Calculations on SnSi7 (Amm2) with hybrid DFT (HSE06) yield a calculated minimum direct band gap of 0.899 eV.
Calculations on HfAuIn (F-43m, cubic) with LAK yield a calculated minimum direct band gap of 1.264 eV.
Calculations on Mg2CdHgTe4 (P3m1) (-2% biaxial strain in the (0001) plane) with hybrid DFT (HSE06) yield a calculated minimum direct band gap of 1.387 eV, a total energy per atom referenced to zero strain of 6.266 meV per atom and an average in-plane normal stress (+ tensile, − compressive) of -1.474 GPa.
With optB86b-vdW, we obtain for FrCsAt2 (P4/mmm, tetragonal) (ε_biax = -0.8% in the (001) plane) a calculated minimum direct band gap of 2.842 eV.
With DFT (LDA), we obtain for La2Zn2PSbO2 (P4mm, tetragonal) (-1.5% uniaxial strain parallel to [100]) (remark: doubtful: the gap is so narrow that the bands may be crossed or inverted) a calculated minimum direct band gap of 0.120 eV.
Calculations on ordered LiBeP0.5Sb0.5 (P4mm, tetragonal) with DFT-PBEsol yield a calculated minimum direct band gap of 0.854 eV.
Calculations on Mg3BN3 (P4/mmm) (-3% biaxial strain in the (001) plane, other dimensions held) with DFT-PBEsol yield a calculated minimum direct band gap of 0.588 eV.
Calculations on MgAcSiBr (R-3m) with r2SCAN+D3(BJ) yield a calculated minimum direct band gap of 1.250 eV.
With HSEsol, we obtain for KAg2PTe4 (I-42m) a calculated minimum direct band gap of 0.707 eV.
With hybrid DFT (HSE06), we obtain for CuIn3P2Se2 (P-4m2, tetragonal) a calculated minimum direct band gap of 0.868 eV and a hole eff. mass (directional harmonic avg.) of 0.266 mₑ.
With sX-LDA, we obtain for ordered MoS1.5Se0.5 (Pm, monoclinic) a calculated minimum direct band gap of 1.742 eV.
Calculations on Sr2SiF8 (C2/m) (+1% uniaxial strain along [001]) with r2SCANh yield a calculated minimum direct band gap of 8.636 eV, a total energy per atom referenced to zero strain of 0.509 meV per atom and a uniaxial normal stress (compression negative) of 1.151 GPa.
Calculations on ordered In0.2Ga0.8P (R3m, rhombohedral) (-2% uniaxial strain parallel to [0001]) with DFT (r2SCAN) yield a calculated minimum direct band gap of 1.403 eV.
Calculations on silver metaborate (C2/m, monoclinic) with r2SCANh yield a calculated minimum direct band gap of 2.967 eV.
Calculations on Cd7S4Se3 (R3m, rhombohedral) with B3LYP yield a calculated minimum direct band gap of 1.843 eV.
Calculations on ordered Sc0.25In0.25Al0.5N (P-4m2, tetragonal) (ε_biax = +2.4% in the (001) plane) with DFT (r2SCAN) yield a calculated minimum direct band gap of 2.521 eV.
Calculations on Sn4MgS5 (R-3m, rhombohedral) (constrained to the Pb4MgS5 lattice) with HISS (remark: doubtful) yield a calculated minimum direct band gap of 0.499 eV.
Calculations on 1T-PtS2 (P-3m1) (-3% biaxial strain in the (10-10) plane) with optB88-vdW yield a calculated minimum direct band gap of 0.669 eV.
Calculations on RbNaMgO2 (C2/c) (+1.5% biaxial strain in the (001) plane) with evGW0@r2SCAN yield a calculated minimum direct band gap of 5.248 eV.
Calculations on ZrSiC2 (P3m1, trigonal) with GW (G₀W₀@r2SCAN) yield a calculated minimum direct band gap of 1.268 eV.
Calculations on Sr2CaSe3 (P-3m1, trigonal) (constrained to the Sr2CaS3 lattice) with hybrid DFT (HSE06) yield a calculated minimum direct band gap of 3.563 eV.
With DD-RSH-CAM, we obtain for KLiSnS2 (C2/m, monoclinic) a calculated minimum direct band gap of 3.143 eV.
In experiments on In0.5Al0.5N (alloy, wurtzite, P63mc), the optical gap is 2.56 eV (film, sputtered on sapphire, degenerate n-type 10^20-10^21 cm-3, Burstein-Moss shifted). Calculations on ordered In0.5Al0.5N (Pmc21, orthorhombic) (ε_biax = -0.8% in the (010) plane) with hybrid DFT (HSE06) yield a calculated minimum direct band gap of 2.551 eV.
Calculations on Ag2CaPbBr6 (R3, rhombohedral) (constrained to the Na2CaPbBr6 lattice) with DFT (r2SCAN) yield a calculated minimum direct band gap of 2.987 eV.